DFT results

compound	case	functional	remark	result
cluster of 2 Co atoms on adsorbate-free Si(100) in the p(2×2) buckled-dimer reconstruction	lowest heaped or upright form	r2SCAN+rVV10	an atom lies within the surface	shortest intracluster Co–Co distance 2.72 Å; shortest distance to a surface Si atom 2.19 Å; μ$_{spin}$(cluster), Hirshfeld 3.3 μ_B; E$_{adh}$ (vs. isolated cluster at its as-adsorbed geometry, positive if bound) 5.90 eV
a 2-atom Co cluster on Ru(0001), with a quarter layer of O in hcp hollows (2×2)	lowest flat-lying form	r2SCAN+rVV10	the slab's magnetism may be an artefact	shortest intracluster Co–Co distance 2.37 Å; shortest distance to a surface O atom 1.94 Å; total Bader charge of the cluster 0.84 e; μ$_{spin}$(cluster), Hirshfeld 4.4 μ_B; E$_{adh}$ (vs. isolated cluster at its as-adsorbed geometry, positive if bound) 5.58 eV
Co4/Ag(111)	lowest flat-lying form	r2SCAN+rVV10	-	shortest intracluster Co–Co distance 2.34 Å; shortest distance to a surface Ag atom 2.57 Å; total Bader charge of the cluster 0.51 e; μ$_{spin}$(cluster), Hirshfeld 8.7 μ_B; E$_{adh}$ (vs. isolated cluster at its as-adsorbed geometry, positive if bound) 5.68 eV
Co4/Ti(0001)	lowest flat-lying form	PBEsol	the program warned about an electronic state; the slab's magnetism may be an artefact; its magnetic state differs between methods	shortest intracluster Co–Co distance 2.50 Å; shortest distance to a surface Ti atom 2.18 Å; μ$_{spin}$(cluster), Hirshfeld 0.0 μ_B; E$_{adh}$ (vs. isolated cluster at its as-adsorbed geometry, positive if bound) 17.25 eV